Simulation summary

Q: What does r2SCAN meta-GGA give for a 2D sheet of TiSSe (bilayer, 180° twist, Se on top of Se)?
A: The electronic density of states near the Fermi level (within about 0.2 eV) is 0.196 states/eV per atom.

Task: estimate the DFT (PBE) result for a 2D sheet of zirconium(IV) telluride.
Answer: electronic density of states near the Fermi level (within about 0.2 eV) 0.333 states/eV per atom

Task: estimate the PBE+D3(BJ) result for a sheet of Bi3N4 (two layers, turned 180°, N over N).
Answer: electronic density of states near the Fermi level (within about 0.2 eV) 0.449 states/eV per atom and adhesion energy between the two layers 7.414 J m-2

Task: estimate the rev-vdW-DF2 result for a 2D sheet of B2CTe (2L, θ = 180°, B atop Te).
Answer: electronic density of states near the Fermi level (within about 0.2 eV) 0.337 states/eV per atom and adhesion energy between the two layers 0.555 J m-2